Computed values

Compound & Symmetry & Method & Remark & Result \\
\hline
W2Ti2C3Si & P-3m1 & PET-OMAD-S (machine-learned potential) & - & G$_{VRH}$ 135.3 GPa; polycrystalline Young's modulus (Hill) 342.0 GPa; single-crystal elastic constant C11 391.5 GPa; single-crystal elastic constant C12 145.6 GPa; single-crystal elastic constant C13 183.0 GPa; single-crystal elastic constant C33 363.0 GPa \\
B$_{12}$AsP & R3m, no. 160 & PBEsol+D3(BJ) & - & G$_{VRH}$ 183.6 GPa; polycrystalline Young's modulus (Hill) 423.6 GPa; highest Γ-point phonon frequency of the simulation cell 1060 cm-1; excess enthalpy over a mechanical mixture of R-3m B$_6$P and R-3m B$_6$As 3.958 meV/atom; ν$_H$ 0.154; isotropic aggregate V$_P$ 11.86 km/s \\
TaMoN2 & Imm2 & MACE-MPA-0 (machine-learned potential) & - & G$_{VRH}$ 165.7 GPa; polycrystalline Young's modulus (Hill) 435.9 GPa \\
CdZn$_3$S$_2$Se$_2$ & P3m1, no. 156 & DFT-PBEsol & - & G$_{VRH}$ 25.10 GPa; polycrystalline Young's modulus (Hill) 66.76 GPa; single-crystal elastic constant C11 97.84 GPa; single-crystal elastic constant C12 49.52 GPa \\
Mo$_2$WO$_9$ & Cmmm, no. 65 & DFT-PBE & - & G$_{VRH}$ 105.7 GPa; polycrystalline Young's modulus (Hill) 261.6 GPa; highest Γ-point phonon frequency of the simulation cell 902.9 cm-1; ν$_H$ 0.238; isotropic aggregate V$_P$ 8.066 km/s; polycrystalline transverse sound velocity 4.732 km/s \\
CoNi$_2$Si$_3$Ge$_3$ & Imm2, no. 44 & MACE-MPA-0 (machine-learned potential) & - & G$_{VRH}$ 43.47 GPa; polycrystalline Young's modulus (Hill) 118.0 GPa; highest Γ-point phonon frequency of the simulation cell 307.3 cm-1; excess enthalpy over a mechanical mixture of Immm CoNi$_2$Si$_6$ and Immm CoNi$_2$Ge$_6$ 44.08 meV/atom; ν$_H$ 0.358; isotropic aggregate V$_P$ 5.672 km/s \\
Sn$_2$GeSiO$_8$ & P-1, no. 2 & SevenNet-l3i5+D3(BJ) (machine-learned potential) & - & G$_{VRH}$ 115.2 GPa; polycrystalline Young's modulus (Hill) 290.4 GPa; highest Γ-point phonon frequency of the simulation cell 798.3 cm-1; excess enthalpy over a mechanical mixture of C2/m Ge$_3$SiO$_8$ and C2/m Sn$_3$SiO$_8$ 15.00 meV/atom \\
chalcopyrite InGaSb$_2$ & - & DFT-PBEsol & doubtful & G$_{VRH}$ 20.95 GPa; polycrystalline Young's modulus (Hill) 54.75 GPa; single-crystal elastic constant C11 68.06 GPa; single-crystal elastic constant C12 36.78 GPa; single-crystal elastic constant C13 36.96 GPa; single-crystal elastic constant C33 66.42 GPa \\
Ru$_2$GeSi & P2$_1$, no. 4 & MACE-MPA-0 (machine-learned potential) & - & G$_{VRH}$ 98.66 GPa; polycrystalline Young's modulus (Hill) 246.9 GPa \\
Hf$_3$C$_2$N & I4/mmm, no. 139 & PET-OMat-S (machine-learned potential) & - & G$_{VRH}$ 179.8 GPa; polycrystalline Young's modulus (Hill) 433.4 GPa; single-crystal elastic constant C11 478.8 GPa; single-crystal elastic constant C12 149.9 GPa; single-crystal elastic constant C13 106.5 GPa; single-crystal elastic constant C33 522.7 GPa \\
SnGe$_2$O$_6$ & C2, no. 5 & rigid-ion Morse (force field) & - & G$_{VRH}$ 13.52 GPa; polycrystalline Young's modulus (Hill) 27.66 GPa; ν$_H$ 0.022; isotropic aggregate V$_P$ 2.749 km/s; polycrystalline transverse sound velocity 1.922 km/s; θ$_D$^el 236.5 K \\
Na$_2$SnBi$_5$ & I4/mmm, no. 139 & MACE-MPA-0 (machine-learned potential) & - & G$_{VRH}$ 12.52 GPa; polycrystalline Young's modulus (Hill) 33.90 GPa; highest Γ-point phonon frequency of the simulation cell 131.3 cm-1; ν$_H$ 0.354; isotropic aggregate V$_P$ 2.580 km/s; polycrystalline transverse sound velocity 1.225 km/s \\
Y$_3$CdGaS$_7$ & P6$_3$, no. 173 & PET-MAD-S 1.6 (machine-learned potential) & - & G$_{VRH}$ 33.91 GPa; polycrystalline Young's modulus (Hill) 84.80 GPa; single-crystal elastic constant C11 96.46 GPa; single-crystal elastic constant C12 29.77 GPa; single-crystal elastic constant C13 39.32 GPa; single-crystal elastic constant C33 100.8 GPa \\
Co4Cu3Ag & P-6m2 & PET-OMat-S (machine-learned potential) & - & G$_{VRH}$ 56.70 GPa; polycrystalline Young's modulus (Hill) 151.7 GPa; single-crystal elastic constant C11 256.7 GPa; single-crystal elastic constant C12 144.4 GPa; single-crystal elastic constant C13 86.73 GPa; single-crystal elastic constant C33 258.4 GPa \\
CoPt$_2$Ni & Pmmm, no. 47 & MACE-MPA-0 (machine-learned potential) & - & G$_{VRH}$ 97.00 GPa; polycrystalline Young's modulus (Hill) 255.2 GPa; ν$_H$ 0.315; isotropic aggregate V$_P$ 4.801 km/s; polycrystalline transverse sound velocity 2.494 km/s; θ$_D$^el 348.8 K \\
ZrSiN$_2$O & Cc, no. 9 & DFT-PBEsol & - & G$_{VRH}$ 47.51 GPa; polycrystalline Young's modulus (Hill) 127.1 GPa; highest Γ-point phonon frequency of the simulation cell 1006 cm-1; ν$_H$ 0.338; isotropic aggregate V$_P$ 7.407 km/s; polycrystalline transverse sound velocity 3.666 km/s \\